Computed values

Task: estimate the PBEsol on HSE06 geometries result for B on Al's site next to Li on Al's site in wurtzite AlN in P63mc (charge 0, spin 1, about C1 symmetry, nucleus: N with 3 Al at 1.89 to 1.90 Å and 1 Li at 2.27 Å, 3.46 Å from the atom with the most spin).
Answer: isotropic ¹⁴N hfcc 6.34 MHz, axial part b of the ¹⁴N hyperfine interaction (A∥ = a_iso + 2b) 11.9 MHz, CQ(¹⁴N) 3.58 MHz and net spin within the atom's Voronoi cell 0.525 electrons

Task: estimate the DD-PBE0 on HSE06 geometries result for the vacancy–silicon complex (V_B–Si_B) in cubic boron nitride (charge -1, spin 1/2, about Cs symmetry, nucleus: N with 3 B at 1.52 Å, with the most spin).
Answer: isotropic ¹⁴N hfcc 54.0 MHz, axial part b of the ¹⁴N hyperfine interaction (A∥ = a_iso + 2b) 37.5 MHz, CQ(¹⁴N) 2.84 MHz and net spin within the atom's Voronoi cell 0.703 electrons

Task: estimate the r²SCAN on HSE06 geometries result for the scandium–manganese complex (Sc_Ga–Mn_Ga) in gallium mononitride (GaN) (charge +2, spin 1, about Cs symmetry, nucleus: N with 1 Mn at 1.80 Å and 3 Ga at 2.04 Å, 1.8 Å from the atom with the most spin, mean of 2 alike) (remark: in a test radical the isotropic part was over 25% off the all-electron value).
Answer: isotropic ¹⁴N hfcc -1.40 MHz and axial part b of the ¹⁴N hyperfine interaction (A∥ = a_iso + 2b) -1.60 MHz